Calculated properties

| formula | space group | system | method | Bader charge of the Au atom (defect charge 0) [e] | Bader charge of the Au atom (defect charge -1) [e] | Bader charge of the Au atom (defect charge -2) [e] |
|---|---|---|---|---|---|---|
| aluminum antimonide | F-43m | Au<sub>Al</sub> | r2SCAN+rVV10 | -0.52 | -0.57 | -0.60 |